GGA-PBEsol run on PbGe8C in Cm finished: c lattice constant = 16.62 Å, theoretical density = 5.983 g/cc, average distance from each atom to its closest neighbor = 2.356 Å, average distance between Pb and its 4 nearest neighbours = 2.650 Å
r²SCAN run on Pb2SnSTe2 in P3m1, Cl_Te (next to 6 Pb), 1 of 8 replaced (remark: doubtful: the cells may differ in a second way, such as a distortion that only some of them made, so their differences needn't come from the stated change) finished: c lattice constant = 10.84 Å, ΔV/V (per-atom volumes) = -0.893 %
GGA-PBEsol run on Li8IrO6 in R-3, P_O, dopant: P, 16.7% finished: c lattice constant = 16.18 Å, average distance from the dopant site to its 7 nearest neighbors = 2.427 Å, ΔV/V (per-atom volumes) = 15.39 %
r²SCAN run on MoCuAl2 in P4/mmm, In_Al, dopant: In, 25% finished: c lattice constant = 3.576 Å, average distance from the dopant site to its 12 nearest neighbors = 2.767 Å, ΔV/V (per-atom volumes) = 6.211 %
r²SCAN run on Sr2AgGa3Ge4 in C222 finished: c lattice constant = 10.19 Å
r²SCAN run on Pb2SeTe in Imma, Sb_Te (site 2 of 2), dopant: Sb, 25% (remark: doubtful) finished: c lattice constant = 8.944 Å
r²SCAN run on Zr4CoAg in P4/mcc, Nb_Zr, 1 of 16 replaced (remark: doubtful: the cells may differ in a second way, such as a distortion that only some of them made, so their differences needn't come from the stated change) finished: c lattice constant = 5.407 Å, average distance from the dopant site to its 2 nearest neighbors = 2.709 Å, ΔV/V (per-atom volumes) = -1.032 %
rVV10 run on Pb2SSe in P4mm, Au_Pb (next to 4 S and 2 Se), dopant: Au, 25% finished: c lattice constant = 5.847 Å, average distance from the dopant site to its 6 nearest neighbors = 2.975 Å, ΔV/V (per-atom volumes) = -2.795 %
r²SCAN run on tetragonal PtS, Mo_Pt, dopant: Mo, 25% finished: c lattice constant = 6.087 Å
r²SCAN run on scheelite-type LuVO4 in I4_1/a, Ir_V, 1 of 4 replaced finished: c lattice constant = 10.86 Å, average distance from the dopant site to its 4 nearest neighbors = 1.901 Å, ΔV/V (per-atom volumes) = 0.572 %
r²SCAN run on TiPt2Al in P4/mmm (remark: doubtful) finished: c lattice constant = 7.257 Å
GGA-PBEsol run on TiTa5Ge3 in R3 (remark: doubtful) finished: c lattice constant = 17.20 Å
r²SCAN run on CdHfBi in Fmmm finished: c lattice constant = 14.75 Å, theoretical density = 11.16 g/cc, average distance from each atom to its closest neighbor = 3.068 Å, average distance between Cd and its 9 nearest neighbours = 3.121 Å
r²SCAN run on ThSi2-type YSi2 in I4_1/amd, Ag_Si, dopant: Ag, 25% finished: c lattice constant = 14.28 Å, average distance from the dopant site to its 3 nearest neighbors = 2.408 Å, ΔV/V (per-atom volumes) = 3.550 %
r2SCAN+D3(BJ) run on LiOH in P4/nmm (remark: doubtful) finished: c lattice constant = 4.115 Å; vs measured: a = 3.56, c = 4.34 Å (tetragonal)
r²SCAN run on AgNi2AsO6 in R3, Pb substituting for Ag, 1 in 4 (remark: doubtful) finished: c lattice constant = 14.16 Å